Q: What does rev-vdW-DF2 give for Ni(CH3CH(CH2)NCHCHNCH(CH3)CH3)(iPr-dad) adsorbed on Ni-terminated δ-Ni2Si(100) (axes b < a < c) (iPr-dad: 1,4-diisopropyl-1,4-diazabutadiene)?
A: The shortest adsorbate-to-substrate Ni–Si bond distance is 2.32 Å, the minimum Ni-Ni bond length between adsorbate and surface is 2.42 Å, the shortest adsorbate-to-substrate C–Ni bond distance is 1.98 Å, the shortest adsorbate-to-substrate N–Ni bond distance is 1.90 Å, the shortest adsorbate-to-substrate C–Si bond distance is 2.01 Å and the d_max(C-C) within the adsorbate is 1.53 Å.

Task: estimate the rev-vdW-DF2 result for Ni(cyclo[C(CHCH3)CHCHCHCH])(EtCp) adsorbed on Ni/Si-terminated NiSi(111) (remark: some starts fell apart, so it may be short-lived).
Answer: shortest adsorbate-to-substrate Ni–Si bond distance 2.22 Å, shortest adsorbate-to-substrate C–Si bond distance 1.93 Å, shortest adsorbate-to-substrate C–Ni bond distance 2.14 Å, d_max(C-C) within the adsorbate 1.55 Å and longest Ni-C bond length in the adsorbate 2.18 Å

Q: What does rev-vdW-DF2 give for Ni(CH3CH(CH3)NC(CH2)NCH(CH3)CH3) adsorbed on Si-terminated NiSi2(111)?
A: The shortest adsorbate-to-substrate Ni–Si bond distance is 2.28 Å, the minimum Ni-Ni bond length between adsorbate and surface is 2.62 Å, the shortest adsorbate-to-substrate C–Si bond distance is 2.04 Å, the shortest adsorbate-to-substrate N–Si bond distance is 1.77 Å, the d_max(C-C) within the adsorbate is 1.53 Å and the longest C-N bond length in the adsorbate is 1.49 Å.